DFT results

Compound & Symmetry & System & Functional & Remark & Result \\
\hline
CdHgSeTe & Pmc21 & (010) surface, 7.7 Å film & PBEsol & - & E$_{vac}$ − E$_{CBM}$ 4.18 eV \\
Zn2GeO4 & R-3 & Sb substituting for Ge, 1 in 6 & PBEsol & - & substitution energy E$_{sub}$ 2.51 eV \\
indium orthotantalate & #65 & (100) face, d$_{slab}$ = 10.1 Å & r²SCAN+D3(BJ)-ATM & - & specific surface energy 2.68 J m⁻² \\
Zn$_2$BaO$_3$ & #71 & - & PBEsol+U & - & calculated max. energy gap near E$_F$ 1.724 eV; calculated HOMO-LUMO gap 1.724 eV \\
O1-nickel(IV) oxide & #164 & Cu substituting for Ni, site fraction 1/9 & r²SCAN+D3(BJ) & doubtful & lattice parameter c 4.338 angstrom \\
AlNb$_4$C$_2$As & #187 & (11$\bar{2}$0) face, d$_{slab}$ = 6.4 Å & r2SCAN & - & calculated band gap 0.00 eV \\
RhSbS$_3$ & #11 & ultrathin sheet, number of layers: 2 & r²SCAN+D3(BJ) & - & average nearest-neighbor distance 2.427 angstrom; thickness excluding van der Waals radii 15.04 angstrom; average interlayer spacing 8.943 angstrom \\
Ba$_2$Se$_3$ & #2 & (001) face, d$_{slab}$ = 19.5 Å & LDA & doubtful: it includes the strain energy of another functional's geometry & specific surface energy 0.36 J m⁻² \\
U$_2$O$_4$BrCl & - & ultrathin sheet & r2SCAN & - & E$_{vac}$ − E$_{VBM}$ 6.71 eV \\
ZrHf$_5$N$_6$ & #174 & - & PET-OMat-S (machine-learned potential) & - & G$_H$ 112.0 GPa; isotropic Young's modulus in the Voigt–Reuss–Hill (VRH) scheme 287.0 GPa; max. Γ phonon freq. (computed cell) 663.4 1/cm; E$_{mix}$ (ref. ZrN and HfN, both P$\bar{6}$2m) 9.167 meV atom⁻¹; Hill-averaged Poisson ratio 0.282; polycrystalline longitudinal sound velocity 5.662 km/s \\
Sn$_7$Y$_3$ & #65 & (100) face, d$_{slab}$ = 8.7 Å & HSE06 & - & calculated band gap 0.00 eV \\
Zn$_2$Cd$_4$Se$_5$Te & #156 & Sb substituting for Se (site 2 of 5), site fraction 1/15 & CAM-B3LYP & - & calculated HOMO-LUMO gap 0.000 eV \\
Cd$_2$Pb$_4$Se$_3$Te$_3$ & #8 & In substituting for Pb (site 2 of 4), site fraction 1/12 & r2SCAN & - & substitution energy E$_{sub}$ 0.44 eV \\
In4NPAs2 & Pmm2 & Si substituting for P, 1 in 4 & PET-OMat-S (machine-learned potential) & - & substitution energy E$_{sub}$ 1.50 eV \\
AlZn$_3$Ag$_3$ & #176 & (0001) face, d$_{slab}$ = 6.7 Å & r2SCAN & doubtful & DOS near E$_F$ (about ±0.2 eV) 0.331 states/eV per atom \\
4Ha-tantalum(IV) selenide & - & Ti substituting for Ta (site 2 of 3), site fraction 1/16 & mBEEF & doubtful: the cells may differ in a second way, such as a distortion that only some of them made, so their differences needn't come from the stated change & DOS near E$_F$ (about ±0.4 eV) 0.576 states/eV per atom \\